TlBa24N8F23 (space group Cm, monoclinic)
functional: r²SCANh
remark: the magnetic order is undecided
net magnetic moment μ: 0.04 μ_B/atom

KCu2Au3 intermetallic (space group P6/mmm, hexagonal)
functional: r²SCAN+rVV10
net magnetic moment μ: 0.00 μ_B/atom

strontium silver gold fluoride Sr7Ag24AuF48 (space group Cmm2, orthorhombic)
functional: r²SCAN
remark: the magnetic order is undecided
net magnetic moment μ: 0.09 μ_B/atom

Li2SiTe2Se (space group Cmc21, orthorhombic)
functional: r²SCAN
net magnetic moment μ: 0.00 μ_B/atom

K5TeSe2 (space group I4/m, tetragonal)
functional: r²SCAN
net magnetic moment μ: 0.00 μ_B/atom

Fe3Pd (space group P4/mmm)
functional: r²SCAN
net magnetic moment μ: 2.23 μ_B/atom

LiInSi2N4 (space group Pc)
functional: r²SCAN
net magnetic moment μ: 0.00 μ_B/atom

zirconium tantalum carbide ZrTa2C3 (space group Immm, orthorhombic)
functional: r²SCAN
net magnetic moment μ: 0.00 μ_B/atom

La3Os intermetallic (space group Pnma, orthorhombic)
functional: r²SCAN
net magnetic moment μ: 0.00 μ_B/atom

Mg3Si4O10Cl2 (space group C2/m, monoclinic)
functional: r²SCAN+U+rVV10
net magnetic moment μ: 0.00 μ_B/atom

CsAgSiTe3 (space group Cmcm, orthorhombic)
functional: r²SCAN+rVV10
net magnetic moment μ: 0.00 μ_B/atom

PbBi25MnThSe18S3 (space group P1, triclinic)
functional: r²SCAN+rVV10
remark: the magnetic order is undecided
net magnetic moment μ: 0.10 μ_B/atom

CuScSi2O6 (space group C2/c, monoclinic)
functional: HSE
net magnetic moment μ: 0.00 μ_B/atom

SmCo2In intermetallic (space group Pmma, orthorhombic)
functional: r²SCAN
remark: 4f moments left out; the magnetic order is undecided
net magnetic moment μ: 0.00 μ_B/atom

tantalum gold nitride Ta6Au3N2 (space group P-31m, trigonal)
functional: r²SCAN
net magnetic moment μ: 0.00 μ_B/atom

NaBa6Nb(BO3)6 (space group R-3)
functional: r²SCAN+rVV10
net magnetic moment μ: 0.00 μ_B/atom

calcium nitride CaN7 (space group R-3m, rhombohedral)
functional: r²SCAN
net magnetic moment μ: 0.00 μ_B/atom

vanadium oxide V4O9 (space group C2/m, monoclinic)
functional: r²SCAN+U+rVV10
remark: the magnetic order is undecided
net magnetic moment μ: 0.15 μ_B/atom

lead-tin yellow type I (space group Pbam, orthorhombic)
functional: HSE06+D3
net magnetic moment μ: 0.00 μ_B/atom

Zn2ZrON2 (space group P63mc)
functional: r²SCAN
net magnetic moment μ: 0.00 μ_B/atom

Cd2FeRu(P2O7)2 (space group P-1)
functional: r²SCAN+D4
remark: the magnetic order is undecided
net magnetic moment μ: 0.00 μ_B/atom

copper(I) iodide (space group Cmcm, orthorhombic)
functional: HSE06+D3
net magnetic moment μ: 0.00 μ_B/atom

scandium titanium oxide Sc2Ti2O7 (space group C2/m, monoclinic)
functional: HSE
net magnetic moment μ: 0.00 μ_B/atom

potassium palladium phosphide K2PdP2 (space group Cmcm, orthorhombic)
functional: r²SCAN+rVV10
net magnetic moment μ: 0.00 μ_B/atom